Calculated properties

1. Ni(PF₃)₄ adsorbed on α-cristobalite SiO₂(101) with 4.9 × 10¹⁴ single silanols per cm², coverage 0.61 per nm², intact: r²SCAN+rVV10 shortest H-bond distance r(H···F), surface O-H donor 2.16 Å, largest Δd(P-F) on adsorption 0.017 Å